DFT (r2SCAN) gives In7As3Sb4 (space group R3m) a calculated occupied-unoccupied gap of 0.000 eV.
DFT (r2SCAN) predicts that a niobium-on-lead substitution in beta-PbO2 (1 in 8) has a calculated occupied-unoccupied gap of 0.000 eV.
DFT (r2SCAN) predicts that InSb (space group P3m1) has a calculated occupied-unoccupied gap of 0.058 eV.
hybrid DFT (HSE06) predicts that Sn substituting for Cu in stannite Cu2ZnGeSe4 (space group I-42m) (1 in 8) has a calculated occupied-unoccupied gap of 0.000 eV.
r2SCAN50 gives a neutral N vacancy (site 2 of 5) in GaAl4N5 (space group Cm) (50-atom cell) a calculated occupied-unoccupied gap of 3.271 eV, a net spin magnetisation per cell of 1 Bohr magnetons and a largest local spin magnetic moment μ_spin of 0.081 Bohr magnetons.
hybrid DFT (HSE06) gives a neutral nitrogen monovacancy (next to 1 Al and 3 Ga) in ordered Ga2.5Al0.5N2P (space group P3) (36-atom cell) a calculated occupied-unoccupied gap of 0.000 eV.
DFT (r2SCAN) gives a silicon-on-gallium substitution (next to 1 As and 3 Sb) in ordered In0.25Ga0.75As0.75Sb0.25 (space group P3m1) (1 in 12) a calculated occupied-unoccupied gap of 0.000 eV.
hybrid DFT (HSE06) predicts that a strontium-on-cesium substitution in Cs2Ge3Te5 (space group C2/m) (1 in 6) has a calculated occupied-unoccupied gap of 0.000 eV.
DD-r2SCANH predicts that a zinc-on-tungsten substitution in wolframite-type MgWO4 (space group P2/c) (1 in 4) has a calculated occupied-unoccupied gap of 2.598 eV, a net spin magnetisation per cell of 4 Bohr magnetons and a largest local spin magnetic moment μ_spin of 0.869 Bohr magnetons.
BEEF-vdW gives a chlorine-on-selenium substitution (site 1 of 3) in ordered Cd0.2Hg0.8Se0.6Te0.4 (space group C2) (1 in 9) a calculated occupied-unoccupied gap of 0.000 eV.
MGGAC gives a neutral oxygen monovacancy (site 1 of 3) in YCrO4F (space group C2/m) (28-atom cell) a calculated occupied-unoccupied gap of 0.919 eV.
DFT (LDA) predicts that Si substituting for P in In2Ga2PAs3 (space group C2) (1 in 4) has a calculated occupied-unoccupied gap of 0.000 eV.